amorphous InGaZnO4 (cooled at 3 K/ps), Ga atom (bonded to 5 O; 3.15 Å from the defect) at an O vacancy holding one H (charge +1; as H on metal; the missing O was bonded to 3 In and 1 Zn; nearest metals Zn at 2.0 Å, In at 2.0 Å, In at 2.7 Å, In at 3.1 Å and Ga at 3.3 Å) by r2SCAN (remark: not checked against measurements; a learned potential made the glass; without the cell's charged background, about 0.2 eV higher per unit of positive charge; with the core hole its sign may differ) => initial-state Ga 1s core-level shift (CLS) from the mean Ga binding energy in the defect-free film 0.03 eV, defect-induced initial-state shift in the Ga 1s binding energy of the same atom 0.02 eV